Simulation summary

We ran DFT-PBEsol on Sn substituting for In (site 2 of 4) in In4Ga2AsSb5 [P3m1] (1 in 12) and found that its calculated gap between the highest occupied and lowest unoccupied levels is 0.000 eV.
When Co substituting for Cu in CuAlS2 [P-4m2] (1 in 16) is calculated with DFT-PBEsol, the calculated gap between the highest occupied and lowest unoccupied levels is 0.208 eV.
We ran OFR2 on ordered Cd0.2Hg0.6Zn0.2S [Cm, No. 8] and found that its calculated gap between the highest occupied and lowest unoccupied levels is 0.054 eV.
We ran DFT-r2SCAN on a P_In× center (site 2 of 2) in ordered In0.75Al0.25P0.5As0.5 [C2, No. 5] (periodic cell with 32 atoms) and found that its calculated gap between the highest occupied and lowest unoccupied levels is 0.000 eV.
When a Sn_Al center in ordered K0.5Na0.5AlSi [P4mm, No. 99] (1 of 16 replaced) is calculated with DFT-r2SCAN, the calculated gap between the highest occupied and lowest unoccupied levels is 0.000 eV.
When a Re_Ga center (site 2 of 2) in gamma-gallium selenide [R3m, No. 160] (x_Re = 25%) is calculated with DFT-HSE06 (remark: doubtful: the k-points may have missed a band edge, or a crossing of bands), the calculated gap between the highest occupied and lowest unoccupied levels is 0.049 eV.
When a C_N center (next to 1 Ge and 3 Sc) in ZnSc6GeN8 [P-42m, No. 111] (1 of 16 replaced) is calculated with r²SCAN+D3(BJ), the calculated gap between the highest occupied and lowest unoccupied levels is 0.938 eV.
We ran DD-RSH-CAM on a V_O× center (site 2 of 4) in barium indate (Ba2In2O5) [Pmm2, No. 25] (periodic cell with 36 atoms) and found that its calculated gap between the highest occupied and lowest unoccupied levels is 1.378 eV.
When As substituting for P (site 3 of 5) in In5Al2P5Sb2 [R3m] (20% As) is calculated with GAM, the calculated gap between the highest occupied and lowest unoccupied levels is 0.000 eV.
We ran DFT-HSE06 on a neutral Ag interstitial in KAgRuF6 [P312] (27-atom cell) and found that its calculated gap between the highest occupied and lowest unoccupied levels is 0.023 eV, its total spin magnetic moment of the cell is 5 μB and its largest single-site spin moment (m_max) is 1.174 μB.
When a Bi_Sb center in PbHgNaSb [F-43m, No. 216] (1 of 8 replaced) is calculated with DFT-HSE06, the calculated gap between the highest occupied and lowest unoccupied levels is 0.000 eV.
When a C_i× center in Sn7Fe3 [Im-3m, No. 229] (periodic cell with 40 atoms) is calculated with DFT-HSE06, the calculated gap between the highest occupied and lowest unoccupied levels is 0.000 eV.
We ran CAM-B3LYP on a S_Cl center (site 2 of 2) in rubidium chloride (RbCl) [R3m, No. 160] (x_S = 7.14%) and found that its calculated gap between the highest occupied and lowest unoccupied levels is 5.305 eV and its total spin magnetic moment of the cell is 1 μB.
We ran rev-vdW-DF2 on cadmium diarsenide (CdAs2) [I4_122, No. 98] and found that its calculated gap between the highest occupied and lowest unoccupied levels is 0.165 eV.
When a V_S× center (site 3 of 4) in ordered TiSnS2.5Se1.5 [Cm, No. 8] (periodic cell with 24 atoms) is calculated with DFT-HSE06, the calculated gap between the highest occupied and lowest unoccupied levels is 0.000 eV.
When a Rh_Cd center in Sr2PbO4-type cadmium stannate (1 of 8 replaced) is calculated with DFT-PBEsol (remark: doubtful: the moment doesn't fit the electron count, so bands are partly filled on this k-mesh), the calculated gap between the highest occupied and lowest unoccupied levels is 0.000 eV.
When a Sb_Sn center (site 1 of 2) in ordered Sn0.25Si0.25Ge0.5 [P-4m2, No. 115] (x_Sb = 12.5%) is calculated with DFT-r2SCAN, the calculated gap between the highest occupied and lowest unoccupied levels is 0.000 eV.
When ordered Sn0.0625Ge0.875Si0.0625 [R3m, No. 160] is calculated with DFT-HSE06, the calculated gap between the highest occupied and lowest unoccupied levels is 0.151 eV.
We ran DFT-HSE06 on an As_Te center (site 5 of 6) in a sheet of Bi2SbGaTe6 (1 of 12 replaced) and found that its calculated gap between the highest occupied and lowest unoccupied levels is 0.000 eV.
We ran sX-LDA on Cs substituting for Ba in BaMgLaRuO6 [I-4] (1 in 4) (remark: not the ground state) and found that its calculated gap between the highest occupied and lowest unoccupied levels is 0.000 eV and its total spin magnetic moment of the cell is 11 μB.
When beta-lithium iron phosphate is calculated with DFT-HSE06, the calculated gap between the highest occupied and lowest unoccupied levels is 3.279 eV and the largest single-site spin moment (m_max) is 3.576 μB. In the lab, LiFePO4 (olivine, Pnma) shows an ordered moment of 3.8 μB (for Fe, neutron diffraction).
When an Al_P× center (site 1 of 5) in Al2In4NP5 [Pm, No. 6] (periodic cell with 24 atoms) is calculated with vdW-DF3-opt1, the calculated gap between the highest occupied and lowest unoccupied levels is 0.000 eV.
We ran DD-RSH-CAM on a Cr_i× center in CrK3H6 [Fm-3m, No. 225] (periodic cell with 40 atoms) and found that its calculated gap between the highest occupied and lowest unoccupied levels is 2.780 eV, its total spin magnetic moment of the cell is 18 μB and its largest single-site spin moment (m_max) is 4.058 μB.
We ran DFT-PBEsol on an As_P× center (site 3 of 4) in ordered In0.25Ga0.75P0.5As0.5 [R3m, No. 160] (periodic cell with 48 atoms) (remark: doubtful: it relaxed to a cell whose proportions differ from the given one's by over 8%) and found that its calculated gap between the highest occupied and lowest unoccupied levels is 0.184 eV.
We ran DFT-r2SCAN on an As_Te center (next to 3 Cd and 1 Hg) in ordered Mg0.2Cd0.2Hg0.6Te [Cm, No. 8] (1 of 15 replaced) and found that its calculated gap between the highest occupied and lowest unoccupied levels is 0.000 eV.
We ran DD-RSH-CAM on a Bi_Cd center in MnCd2SbO6 [C2/m, No. 12] (1 of 8 replaced) (remark: not the ground state) and found that its calculated gap between the highest occupied and lowest unoccupied levels is 1.349 eV, its total spin magnetic moment of the cell is 17 μB and its largest single-site spin moment (m_max) is 4.317 μB.
We ran DFT (LDA) on C substituting for N (site 3 of 4) in In4Al3N7 [I-4m2] (14.3% C) and found that its calculated gap between the highest occupied and lowest unoccupied levels is 0.000 eV.
When a Bi_Mn center in thortveitite-type manganese pyrophosphate (1 of 8 replaced) is calculated with DFT-PBEsol (remark: not the ground state), the calculated gap between the highest occupied and lowest unoccupied levels is 0.523 eV.
We ran DFT-HSE06 on a Hg_B center in BaB2VO6 [R-3, No. 148] (1 of 8 replaced) and found that its calculated gap between the highest occupied and lowest unoccupied levels is 0.000 eV, its total spin magnetic moment of the cell is 3 μB and its largest single-site spin moment (m_max) is 1.004 μB.
When Sb substituting for S (site 1 of 2) in Zn2STe [R3m] (1 in 8) is calculated with DD-r²SCANH, the calculated gap between the highest occupied and lowest unoccupied levels is 0.000 eV.
We ran optB88-vdW on a C_N center (next to 2 Ga and 4 Sc) in ordered Sc0.5In0.25Ga0.25N [Pmmm, No. 47] (1 of 16 replaced) and found that its calculated gap between the highest occupied and lowest unoccupied levels is 0.000 eV.
When SmSeO3Cl [Pnma] is calculated with DFT-HSE06, the calculated gap between the highest occupied and lowest unoccupied levels is 3.852 eV and the largest single-site spin moment (m_max) is 4.873 μB.